{"compound": "hydrogen-terminated silicon (111) with one Si-H bond per top-layer atom", "system": "etch step (*Si)SiHCl2 + H2O(g) → *SiH + SiHCl2(OH)(g) (H2O breaking the last Si-Si back bond), cell area 1.15 nm²", "method": "HSE06-D3(BJ)//r2SCAN+rVV10 with a CCSD(T) cluster correction", "remark": "not checked against measurements", "initial-state adsorption energy E_ad (negative for binding) [eV]": -0.17, "reaction energy from separated reactants to separated products [eV]": -0.65, "reaction energy from separated reactants to adsorbed products [eV]": -0.90, "desorption energy of the gas-phase product [eV]": 0.25}
{"compound": "bare NiSi (010) substrate (Pnma axes, b < a, c)", "system": "O atom (bonded to 2 O) of intact adsorbed O3, adsorbed at an areal density of 0.89/nm²", "method": "r2SCAN ΔSCF on r2SCAN+rVV10 geometries", "remark": "its lab check passed, but had no case like this; the thin slab distorts; the surface is metastable, as it has a lower form; at best metastable, as a reacted form is lower", "O 1s core-level binding energy relative to E_F (calibrated against one experimental peak) [eV]": 532.72}
{"compound": "the reaction MoF* → Mo* + F* on Mo/N-terminated β-Mo2N(001)", "method": "optB88-vdW//rev-vdW-DF2", "remark": "the same calculation in rev-vdW-DF2 missed its lab check", "activation energy from the adsorbed reactant [eV]": 1.04}
{"compound": "unsupported MgO(100) film (NaCl structure, Fm-3m, 7 cation layers)", "system": "p(3×3) cell, clean slab", "method": "r2SCAN+rVV10", "remark": "not checked against measurements", "cation interlayer distance d_1,2, counted from the surface and averaged over the two sides of the slab [Å]": 2.072, "cation interlayer distance d_2,3, counted from the surface and averaged over the two sides of the slab [Å]": 2.101, "cation interlayer distance d_3,4, counted from the surface and averaged over the two sides of the slab [Å]": 2.095}
{"compound": "greenockite (CdS)", "system": "point defect P_Cd", "method": "DD-RSH-CAM", "remark": "this charge state isn't settled", "shortest P–S bond length, q = +3 [Å]": 2.07, "off-centre displacement of the P atom at charge +3 [Å]": 0.01, "shortest P–S bond length, q = +1 [Å]": 2.15, "off-centre displacement of the P atom at charge +1 [Å]": 0.09}
{"compound": "BCl3 adsorbed on amorphous Al2O3 with 7.2 OH per nm²", "system": "coverage 0.90 per nm², intact", "method": "r2SCAN+rVV10", "remark": "one small patch, and a learned potential made the glass; the surface is metastable, as it has a lower form; a bond of the surface opens", "shortest adsorbate–surface B–O distance [Å]": 1.49, "closest H···Cl hydrogen-bonding contact, surface O-H as donor [Å]": 2.42, "largest change in boron-chlorine bond length on adsorption [Å]": 0.147}
{"compound": "gaseous GaMe2(NEt2)", "method": "PBE0-D3(BJ)", "coordination bond length Ga-C, central atom to ligand [Å]": 1.956, "coordination bond length Ga-N, central atom to ligand [Å]": 1.825, "IAO charge on the central Ga [e]": 0.88, "atoms-in-molecules (AIM) charge of the central Ga atom [e]": 1.39}
{"compound": "elementary step CH₃N(CH₃)CHCHN(CH₃)CH₃* + * → CH₃N(CH₃)CHCN(CH₃)CH₃* + H* on Co(0001)", "method": "RPBE//rev-vdW-DF2", "remark": "not checked against measurements", "energy of reaction with all species adsorbed separately [eV]": -0.27}
{"compound": "amorphous In-Ga-Zn oxide (In:Ga:Zn = 2:1:3)", "system": "O atom (bonded to 1 In and 3 Zn at 1.90 to 2.16 Å), defect-free, quenched sample 2", "method": "HSE06 on r2SCAN geometries", "remark": "such values missed their lab check; a learned potential made the glass", "oxygen-17 quadrupolar coupling C_Q [MHz]": 3.53}
{"compound": "polar orthorhombic (Pca21) HfO₂ with La on 6.25% of the cation sites and Ta on 6.25% of the cation sites", "system": "stress-free, one Hf₂₈La₂Ta₂O₆₄ SQS, homogeneous ferroelectric reversal, oxygen shifting across the cation planes via the Pbcm phase", "method": "r2SCAN+rVV10", "remark": "not checked against measurements", "energy barrier to polarisation reversal, ΔE_b [meV per formula unit]": 150.2, "ΔE between final and initial polarization states, E_final − E_initial, with dopants kept on their original sites [meV per formula unit]": 0.8, "ferroelectric polarization P_s along c, half of the total reversal 2P_s [μC/cm2]": 68.2}
{"compound": "Ru(dmbd)(CO)3 adsorbed on Ru(0001)", "system": "dmbd: 2,3-dimethylbutadiene", "method": "rev-vdW-DF2", "remark": "a ligand is bound by another atom than usual; some starts fell apart, so it may be short-lived", "shortest Ru(adsorbate)–Ru(surface) bond length [Å]": 2.61, "shortest C-Ru distance (adsorbate C, surface Ru) [Å]": 2.04, "shortest O-Ru distance (adsorbate O, surface Ru) [Å]": 2.25, "max. Ru-C bond length (adsorbate) [Å]": 2.35, "maximum C–C bond distance in the adsorbate [Å]": 1.51, "intramolecular Ru–O bond length of the adsorbed species [Å]": 2.30}
{"compound": "gas-phase reaction Mg(acac)2(py) → Mg(acac)2 + pyridine", "system": "acac: acetylacetonato, py: pyridine", "method": "a collision-limit estimate on PBE0-D3(BJ)", "remark": "not checked against measurements", "log10 of an upper bound on the high-pressure rate constant in s⁻¹ at 200 °C": 11.5, "log10 of an upper bound on the high-pressure rate constant in s⁻¹ at 300 °C": 12.7}
{"compound": "Mn on Zr's site in free-standing monolayer 1T-ZrS2", "method": "rev-vdW-DF2", "charge state with the lowest formation energy at midgap E_F [e]": 0.00}
{"compound": "the gas-phase dissociative ionization e⁻ + WF3Cl2 → WF2Cl2⁺ + F + 2 e⁻", "method": "r2SCAN-D4//ωB97X-D3(BJ)", "remark": "not checked against measurements", "thermochemical threshold at 0 K [eV]": 13.04}
{"compound": "the reaction Ir(CH3C(O)CHC(CH2)O)* → Ir* + CH3C(O)CHC(CH2)O* on Al/Ir-terminated IrAl(110)", "method": "rev-vdW-DF2", "remark": "this method missed its lab check; an earlier saddle may be higher; the saddle is mainly another motion than the bond's breaking", "activation energy from the adsorbed reactant [eV]": 1.25}
{"compound": "reduced-density amorphous InGaZnO₄ (ρ = 4.75 g cm⁻³)", "system": "In atom (with a share of the trapped electrons; neighbours O at 2.14, 2.14 and 2.18 Å; nearest metal In at 2.96 Å; 1.87 Å from the defect) at an O vacancy (charge 0; the missing O was bonded to 3 In; nearest metals In at 1.9 Å, In at 2.0 Å, In at 3.0 Å, Zn at 3.3 Å and In at 3.6 Å)", "method": "LAK ΔSCF on r2SCAN geometries", "remark": "not checked against measurements; a learned potential made the glass", "In 3d XPS binding energy shift vs. the mean over In atoms in the defect-free film [eV]": -0.58}
{"compound": "dissociative attachment of a free electron to SiH₂(OH) (gas phase, products SiH(OH)⁻ and H)", "method": "r2SCAN-D4//ωB97X-D3(BJ)", "remark": "not checked against measurements", "thermochemical threshold at 0 K [eV]": 2.05}
{"compound": "gas-phase dissociation InMe2(NSi2H6)⁺ → InMe(NSi2H6)⁺ + CH3", "method": "ωB97M-V//ωB97X-D3(BJ)", "remark": "not checked against measurements", "energy of dissociation at 0 K [eV]": 0.84}
{"compound": "PO → P + O (gas phase)", "method": "CCSD(T)//ωB97X-D3(BJ)", "remark": "not checked against measurements", "ΔE_diss(0 K) [eV]": 5.99}
{"compound": "amorphous indium gallium zinc oxide with an atomic ratio of In:Ga:Zn = 2:1:1", "system": "O atom (bonded to 3 In and 1 Ga; 3.97 Å from the defect) at interstitial H (charge -1; as a hydroxyl; nearest metals Ga at 2.4 Å, Ga at 2.7 Å, In at 2.7 Å, Ga at 2.8 Å and Ga at 3.1 Å)", "method": "r²SCAN", "remark": "such values missed their lab check; a learned potential made the glass; the structure isn't a minimum in HSE06; it may ionize in a larger cell; metals trap two of the electrons, and in HSE06 such forms are almost never as stable as charge +1", "oxygen-17 quadrupolar coupling C_Q [MHz]": 0.65, "asymmetry η_Q of the quadrupole coupling tensor": 0.61}
{"compound": "gas-phase dissociation [(CuH)2]⁺ (rearranged) → CuH⁺ + CuH", "method": "ωB97M-V//ωB97X-D3(BJ)", "remark": "not checked against measurements", "energy of dissociation at 0 K [eV]": 2.78}
{"compound": "4H-CSi", "system": "point defect Mgᵢ", "method": "r2SCAN with HSE06 band edges", "remark": "a further charge may be stable; a lower state may be missing", "maximum stable charge state, q_max [e]": 2, "lowest stable net charge [e]": 0.00}
{"compound": "Lu,Nb co-doped antipolar orthorhombic Pbca ZrO₂ with 12.5% Lu and 12.5% Nb on the cation sites", "system": "zero external stress, random alloy modelled by one Zr₂₄Lu₄Nb₄O₆₄ SQS", "method": "LDA", "remark": "not checked against measurements", "calculated band-gap energy (counting any defect levels) [eV]": 2.9}
{"compound": "a-InGaO (In:Ga = 3:1)", "system": "Ga atom (neighbours O at 1.80, 1.85 and 1.88 Å; H at 1.58 Å; nearest metal In at 2.99 Å; 1.58 Å from the defect) at an O vacancy holding one H (charge -1; as H on metal; the missing O was bonded to 1 In and 2 Ga; nearest metals Ga at 1.8 Å, In at 2.0 Å, Ga at 2.7 Å, Ga at 3.0 Å and Ga at 3.5 Å)", "method": "LAK ΔSCF on r2SCAN geometries", "remark": "not checked against measurements; a learned potential made the glass; it may ionize in a larger cell; metals trap two of the electrons, and in HSE06 such forms are almost never as stable as charge +1; without the cell's charged background, about 0.2 eV higher per unit of positive charge", "Ga 2p XPS binding energy shift vs. the mean over Ga atoms in the defect-free film [eV]": -0.23}